Simulation summary

Q: What does HSE06 give for CdAg2GeS4 in I-4 (+2.25% equibiaxial strain in (001))?
A: The calculated band gap is 2.0 eV.
As measured, unstrained CdAg2GeS4 (orthorhombic) has a band gap of 2.32 eV.

Q: What does HSE06 give for B7NP6 in I-4m2?
A: The calculated band gap is 1.3 eV.

Q: What does PBEsol give for CaCu2Sn2 in C2/m (-1.5% uniaxial strain along [001], other dimensions held)?
A: The calculated band gap is 0.0 eV.

Q: What does LC-ωPBE give for Sr2InO3Cl in P4/nmm (on the lattice of Ba2InO3Cl)?
A: The calculated band gap is 8.7 eV.

Q: What does HSE06 give for YIn4GaN6 in C2/m?
A: The calculated band gap is 1.1 eV.

Task: estimate the DD-r2SCANH result for PbThRb2S4 in P2/m.
Answer: calculated band gap 3.2 eV

Q: What does HSE06 give for Zn3MoO6 in R3 (+2% biaxial strain in the (0001) plane, other dimensions held)?
A: The calculated band gap is 3.3 eV.

Q: What does PBE0 give for NaGeAs in R3m?
A: The calculated band gap is 1.4 eV.

Q: What does evGW0@PBEsol give for Li2KF3 in Immm (-0.8% equibiaxial strain in (010))?
A: The calculated band gap is 11.8 eV.

Q: What does HSE06+D3(BJ) give for Bi3SbS4Br4 in P1 (+2.4% biaxial strain in the (100) plane)?
A: The calculated band gap is 2.0 eV.

Q: What does AM05+U give for ordered Cd0.8Hg0.2S0.2Te0.8 in R3m?
A: The calculated band gap is 0.0 eV.

Q: What does HSE06 give for WTa2Ti in P4/mmm (cell parameters taken from TiTa2Cr)?
A: The calculated band gap is 0.0 eV.

Task: estimate the LAK result for CsAlSe3 in Cc (-0.8% biaxial strain in the (001) plane).
Answer: calculated band gap 2.4 eV

Q: What does HSE06 give for Zn3PbTe4 in P-43m?
A: The calculated band gap is 0.6 eV.

Task: estimate the HSEsol+SOC result for K3H2F in Immm (at a pressure of 1.5 GPa).
Answer: calculated band gap 4.9 eV

Task: estimate the WC result for InZnAgTi in Cmm2.
Answer: calculated band gap 0.0 eV

Task: estimate the r2SCAN+D3(BJ)-ATM+SOC result for CuPtMg4 in I422.
Answer: calculated band gap 0.0 eV

Task: estimate the SCAN result for TiTaMo3 in Fmm2.
Answer: calculated band gap 0.0 eV

Q: What does LDA give for ordered TiS1.5Se0.5 in P-3m1 (cell parameters taken from Hf2S3Se)?
A: The calculated band gap is 0.0 eV.

Q: What does LDA give for Y3LaO4Br2I2 in I4mm?
A: The calculated band gap is 3.4 eV.

Q: What does HSE06 give for Al2CuLiSe4 in I-4?
A: The calculated band gap is 3.0 eV.

Task: estimate the r2SCAN result for PtIr3Mo4 in Cmm2.
Answer: calculated band gap 0.0 eV

Task: estimate the r2SCAN result for Cu2GeS2Te in Imm2 (uniaxial strain ε = -1% along [010]).
Answer: calculated band gap 0.3 eV

Q: What does HSE06 give for MgAgYLa in P4mm?
A: The calculated band gap is 0.0 eV.

Task: estimate the HSE06 result for Co2YGeAs in Fmm2.
Answer: calculated band gap 0.0 eV

Q: What does HSE06 give for ordered ZnS0.4Se0.2Te0.4 in R3m (uniaxial strain ε = +1% along [1-100])?
A: The calculated band gap is 1.3 eV.

Task: estimate the r2SCAN+D3(BJ) result for YHTeSe in Pm.
Answer: calculated band gap 1.2 eV

Task: estimate the r2SCAN result for GaRbSbH in P3m1.
Answer: calculated band gap 1.0 eV

Q: What does r2SCAN0 give for IrAgS2 in R-3m?
A: The calculated band gap is 2.7 eV.

Task: estimate the PBEsol result for In3Ni2 in P-3m1 (+1% equibiaxial strain in (11-20)).
Answer: calculated band gap 0.0 eV

Q: What does r2SCANh give for ordered Mg0.5Cd0.5Se0.5Te0.5 in R3m (at a pressure of 4 GPa)?
A: The calculated band gap is 2.2 eV.

Q: What does r2SCAN give for CaMnRhP2 in I-4m2 (+1% uniaxial strain along [100])?
A: The calculated band gap is 0.0 eV.